Simulation summary

pristine (110) surface of rutile SnO₂, ordered monolayer of the phosphonic acid C12H11O3P (R-PO(OH)2 → RPO3H* + H*, R = biphenyl-4-yl, H* on a surface anion) by BEEF-vdW on rev-vdW-DF2 geometries (remark: not checked against measurements; sensitive to the slab's thickness; a small difference, which magnifies errors; at one density or more, not every molecule is bonded to the surface; at one density or more, protons moved, so the layer isn't quite the equation's product; at one density or more, a proton has passed between the heads, so the equation gives their average form) -> reaction energy ΔE_r per molecule inserted into the monolayer (from 3.11 to 4.66 molecules/nm², negative if downhill) -0.6 eV
bare monoclinic ZrO₂(1̄11) substrate, ordered monolayer of the carboxylic acid C13H23F3O2 (R-COOH → RCOO* + H*, R = 12,12,12-trifluorododecyl, H* on a surface anion) by rev-vdW-DF2 (remark: not checked against measurements; a small difference, which magnifies errors) -> reaction energy ΔE_r per molecule inserted into the monolayer (from 2.25 to 4.51 molecules/nm², negative if downhill) -2.0 eV
pristine α-Al₂O₃(0001), ordered monolayer of the carboxylic acid C8H8O2 (R-COOH → RCOO* + H*, R = benzyl, H* on a surface anion) by r2SCAN+rVV10 on rev-vdW-DF2 geometries (remark: not checked against measurements; a small difference, which magnifies errors; at one density or more, includes a rearrangement of the surface) -> reaction energy ΔE_r per molecule inserted into the monolayer (from 3.41 to 5.11 molecules/nm², negative if downhill) -2.6 eV
bare (0001) surface of θ-TaN ending in an Ta layer, ordered monolayer of the amine C6H7N (R-NH2 → RNH2*, R = phenyl) by optB88-vdW on rev-vdW-DF2 geometries (remark: not checked against measurements; the uncoated surface has a lower, rebuilt form; a small difference, which magnifies errors; at one density or more, a ring has leant over, and binds through its carbons) -> reaction energy ΔE_r per molecule inserted into the monolayer (from 3.36 to 3.84 molecules/nm², negative if downhill) 1.7 eV, reaction energy ΔE_r per molecule inserted into the monolayer (from 3.84 to 4.48 molecules/nm², negative if downhill) -1.7 eV
bare Ag(111), ordered monolayer of the phosphonic acid C11H25O3P (R-PO(OH)2 → RPO3H* + ½ H2, R = undecyl) by rev-vdW-DF2 (remark: not checked against measurements; a small difference, which magnifies errors) -> reaction energy ΔE_r per molecule inserted into the monolayer (from 3.47 to 3.97 molecules/nm², negative if downhill) -2.4 eV, reaction energy ΔE_r per molecule inserted into the monolayer (from 3.97 to 4.63 molecules/nm², negative if downhill) -1.5 eV
bare RuO2(110), ordered monolayer of the alcohol C8H18O (R-OH → RO* + H*, R = octyl, H* on a surface anion) by r2SCAN+rVV10 on rev-vdW-DF2 geometries (remark: not checked against measurements; r2SCAN+rVV10's magnetism here may be an artefact; a small difference, which magnifies errors; at one density or more, without spin, though the layer may be magnetic) -> reaction energy ΔE_r per molecule inserted into the monolayer (from 2.55 to 3.40 molecules/nm², negative if downhill) -1.6 eV
Ir(111) (clean surface), ordered monolayer of the carboxylic acid C9H18O2 (R-COOH → RCOO* + ½ H2, R = octyl) by r2SCAN+rVV10 on rev-vdW-DF2 geometries (remark: not checked against measurements; a thicker slab probably binds a little more strongly; a small difference, which magnifies errors) -> reaction energy ΔE_r per molecule inserted into the monolayer (from 3.93 to 4.49 molecules/nm², negative if downhill) -1.5 eV, reaction energy ΔE_r per molecule inserted into the monolayer (from 4.49 to 5.24 molecules/nm², negative if downhill) -1.4 eV
pristine (100) face of TiN, ordered monolayer of C6H6O (R-OH → RO* + ½ H2, R = phenyl) by rev-vdW-DF2 (remark: not checked against measurements; a small difference, which magnifies errors) -> reaction energy ΔE_r per molecule inserted into the monolayer (from 3.74 to 4.48 molecules/nm², negative if downhill) -1.4 eV
bare rutile TiO2(110), ordered monolayer of the thiol C11H24S (R-SH → RS* + H*, R = undecyl, H* on a surface anion) by r2SCAN+rVV10 on rev-vdW-DF2 geometries (remark: not checked against measurements; sensitive to the slab's thickness; a small difference, which magnifies errors; at one density or more, protons moved, so the layer isn't quite the equation's product) -> reaction energy ΔE_r per molecule inserted into the monolayer (from 2.61 to 3.49 molecules/nm², negative if downhill) -1.7 eV
Pt(111) (clean surface), ordered monolayer of the phosphonic acid C12H11O3P (R-PO(OH)2 → RPO3H* + ½ H2, R = biphenyl-4-yl) by rev-vdW-DF2 (remark: not checked against measurements; a small difference, which magnifies errors; at one density or more, includes a rearrangement of the surface) -> reaction energy ΔE_r per molecule inserted into the monolayer (from 4.28 to 5.00 molecules/nm², negative if downhill) -1.0 eV
pristine (101̄0) face of GaN, ordered monolayer of the alcohol C4H10O (R-OH → RO* + H*, R = butyl, H* on a surface anion) by r2SCAN+rVV10 on rev-vdW-DF2 geometries (remark: not checked against measurements; a small difference, which magnifies errors) -> reaction energy ΔE_r per molecule inserted into the monolayer (from 2.43 to 3.04 molecules/nm², negative if downhill) -3.7 eV, reaction energy ΔE_r per molecule inserted into the monolayer (from 3.04 to 4.06 molecules/nm², negative if downhill) -2.5 eV
pristine (110) face of NiAl, ordered monolayer of the thiol C6H5F9S (R-SH → RS* + ½ H2, R = 1H,1H,2H,2H-perfluorohexyl) by optB88-vdW on rev-vdW-DF2 geometries (remark: not checked against measurements; a small difference, which magnifies errors) -> reaction energy ΔE_r per molecule inserted into the monolayer (from 2.47 to 2.89 molecules/nm², negative if downhill) -1.8 eV, reaction energy ΔE_r per molecule inserted into the monolayer (from 2.89 to 3.46 molecules/nm², negative if downhill) -2.0 eV
Si(111), with one OH on each top Si atom, ordered monolayer of the aminosilane C10H17NSi (O-H* + R-SiMe2(NMe2) → O-SiMe2R* + HNMe2, R = phenyl) by optB88-vdW on rev-vdW-DF2 geometries (remark: not checked against measurements; a small difference, which magnifies errors) -> reaction energy ΔE_r per molecule inserted into the monolayer (from 2.23 to 2.61 molecules/nm², negative if downhill) -0.8 eV
bare tetragonal SrTiO3(001), TiO2-ended, ordered monolayer of the carboxylic acid C7H6O2 (R-COOH → RCOO* + H*, R = phenyl, H* on a surface anion) by rev-vdW-DF2 (remark: not checked against measurements; a small difference, which magnifies errors) -> reaction energy ΔE_r per molecule inserted into the monolayer (from 2.20 to 3.30 molecules/nm², negative if downhill) -2.5 eV, reaction energy ΔE_r per molecule inserted into the monolayer (from 3.30 to 4.95 molecules/nm², negative if downhill) -1.3 eV
bare Rh(111), ordered monolayer of the phosphonic acid C18H39O3P (R-PO(OH)2 → RPO3H* + ½ H2, R = octadecyl) by optB88-vdW on rev-vdW-DF2 geometries (remark: not checked against measurements; a small difference, which magnifies errors) -> reaction energy ΔE_r per molecule inserted into the monolayer (from 3.22 to 4.02 molecules/nm², negative if downhill) -4.4 eV, reaction energy ΔE_r per molecule inserted into the monolayer (from 4.02 to 4.60 molecules/nm², negative if downhill) -3.8 eV
Ni(111) (clean surface), ordered monolayer of the phosphonic acid C8H19O3P (R-PO(OH)2 → RPO3H* + ½ H2, R = octyl) by r2SCAN+rVV10 on rev-vdW-DF2 geometries (remark: not checked against measurements; a small difference, which magnifies errors) -> reaction energy ΔE_r per molecule inserted into the monolayer (from 3.21 to 3.85 molecules/nm², negative if downhill) -2.2 eV, reaction energy ΔE_r per molecule inserted into the monolayer (from 3.85 to 4.81 molecules/nm², negative if downhill) -2.8 eV
Re(0001) (clean surface), ordered monolayer of the amine C8H19N (R-NH2 → RNH2*, R = octyl) by rev-vdW-DF2 (remark: not checked against measurements; a small difference, which magnifies errors) -> reaction energy ΔE_r per molecule inserted into the monolayer (from 3.81 to 4.36 molecules/nm², negative if downhill) -0.7 eV, reaction energy ΔE_r per molecule inserted into the monolayer (from 4.36 to 5.08 molecules/nm², negative if downhill) -1.2 eV
Al(111) (clean surface), ordered monolayer of the phosphonic acid C10H6F17O3P (R-PO(OH)2 → RPO3H* + ½ H2, R = 1H,1H,2H,2H-perfluorodecyl) by rev-vdW-DF2 (remark: not checked against measurements; a thicker slab binds a little more weakly; a small difference, which magnifies errors) -> reaction energy ΔE_r per molecule inserted into the monolayer (from 2.42 to 2.90 molecules/nm², negative if downhill) -3.3 eV, reaction energy ΔE_r per molecule inserted into the monolayer (from 2.90 to 3.63 molecules/nm², negative if downhill) -2.5 eV
adsorbate-free β-phase Ga₂O₃(010), ordered monolayer of the alcohol C8H18O (R-OH → RO* + H*, R = octyl, H* on a surface anion) by rev-vdW-DF2 (remark: not checked against measurements; the uncoated surface has a lower, rebuilt form; a small difference, which magnifies errors; at one density or more, includes a rearrangement of the surface) -> reaction energy ΔE_r per molecule inserted into the monolayer (from 1.46 to 2.91 molecules/nm², negative if downhill) -1.9 eV, reaction energy ΔE_r per molecule inserted into the monolayer (from 2.91 to 4.37 molecules/nm², negative if downhill) -2.1 eV
pristine (101̄0) face of AlN, ordered monolayer of the phosphonic acid C6H7O3P (R-PO(OH)2 → RPO3H* + H*, R = phenyl, H* on a surface anion) by BEEF-vdW on rev-vdW-DF2 geometries (remark: not checked against measurements; a small difference, which magnifies errors; at one density or more, protons moved, so the layer isn't quite the equation's product) -> reaction energy ΔE_r per molecule inserted into the monolayer (from 2.59 to 3.24 molecules/nm², negative if downhill) -7.1 eV